compound, symmetry, system, theory, remark, dissociative chemisorption energy of NH3 with fragments on neighbouring sites at the RPBE level [eV]
tetragonal SrLaSb, #139, (001) facet, RPBE, "on (001), nearest to Sr", -0.46